{"compound": "Hf2Ni2BiSb", "space_group": "C2/m", "method": "HSE06+D3(BJ)", "remark": "doubtful: the average over energy may be far from the value at the Fermi level itself, and can even change the other way", "density of electronic states g(E) within roughly 0.4 eV on either side of the Fermi level [states/eV per atom]": 0.437}
{"compound": "As2 Ba5", "space_group": "C2/c", "system": "(001) facet, 12.9 Å thick", "method": "r2SCAN meta-GGA", "surface formation energy [J/m²]": 0.45}
{"compound": "Ag7 Au2", "space_group": "P-62m", "method": "r2SCAN-L", "density of electronic states g(E) within roughly 0.2 eV on either side of the Fermi level [states/eV per atom]": 0.247}
{"compound": "Ag1 O7 Sc1 V2", "space_group": "C2", "system": "neutral v_O defect (site 1 of 4), supercell size: 33 atoms, reference: pure elements", "method": "HSE06 hybrid DFT", "remark": "doubtful: it includes the strain energy of another functional's geometry", "formation enthalpy [eV]": 4.57}
{"compound": "Pd1 Pt2 Si4", "space_group": "R-3m", "method": "GGA-PBEsol", "atomic volume [Å³/atom]": 15.8}
{"compound": "Cu1 Sb5 Ti10", "space_group": "C2", "system": "W_Ti defect (6-fold site), 1/20 substitution", "method": "r2SCAN+SOC", "density of electronic states g(E) within roughly 0.4 eV on either side of the Fermi level [states/eV per atom]": 0.830}
{"compound": "Na2 Sb1 Sc1 Te4", "space_group": "P2/m", "system": "neutral Te_Sb defect, supercell size: 32 atoms, reference: pure elements", "method": "PET-OMAD-S (machine-learned potential)", "formation enthalpy [eV]": 0.84}
{"compound": "Ag1 Hf1 Zn1", "system": "(11-20) film, ~9 Å thick", "method": "BEEF-vdW", "density of electronic states g(E) within roughly 0.2 eV on either side of the Fermi level [states/eV per atom]": 0.999}
{"compound": "Cd1 Hg1 Te3 Zn1", "space_group": "P3m1", "system": "(11-20) facet, 4.5 Å thick", "method": "GGA-PBEsol", "surface formation energy [J/m²]": 0.20}
{"compound": "As1 Ga2 In1 P2", "space_group": "Pmm2", "method": "HSE06 hybrid DFT", "calculated width of the largest electronic gap close to E_F [eV]": 1.585, "calculated energy gap between occupied and unoccupied states [eV]": 1.585}
{"compound": "Al2 Hf1 Mg1", "space_group": "P4/mmm", "system": "neutral Mg_Hf defect, simulation box of 32 atoms", "method": "HSE06 hybrid DFT", "density of electronic states g(E) within roughly 0.4 eV on either side of the Fermi level [states/eV per atom]": 0.278}
{"compound": "In1 Ti2", "space_group": "P63/mmc", "system": "(11-20) facet, 7.0 Å thick", "method": "HSE06 hybrid DFT", "work function φ [eV]": 4.52}
{"compound": "SrPdTe", "space_group": "I41md", "system": "(110) surface, 9.4 Å film", "method": "optB88-vdW", "remark": "doubtful: it includes the strain energy of another functional's geometry", "surface formation energy [J/m²]": 0.63}
{"compound": "Ag1 Au1 K2 O4", "space_group": "Pm", "system": "Hg_Ag defect, 1/4 substitution", "method": "BLYP+D3(BJ)", "remark": "doubtful: a missing or small moment may come from starting with too little spin, or none", "calculated width of the largest electronic gap close to E_F [eV]": 0.598, "calculated energy gap between occupied and unoccupied states [eV]": 0.000}
{"compound": "Ta5Ti2C7", "space_group": "R-3m", "system": "Sc substituting for Ti, 16.7% Sc", "method": "r2SCAN meta-GGA", "lattice constant a [Å]": 3.142, "lattice parameter c [Å]": 53.81, "⟨d⟩ from the doped site to its 6 NNs [Å]": 2.263, "change in average atomic volume [%]": 0.880}
{"compound": "Co3 Cu3 Ni1", "space_group": "R3m", "system": "Mn_Co defect (site 3 of 3), 16.7% Mn substitution", "method": "DFT-LDA", "density of electronic states g(E) within roughly 0.4 eV on either side of the Fermi level [states/eV per atom]": 1.062, "DOS spin polarization near E_F [%]": -42.39, "total spin magnetic moment of the cell [μ_B]": 9.627, "maximum atom-resolved spin moment [μ_B]": 1.485}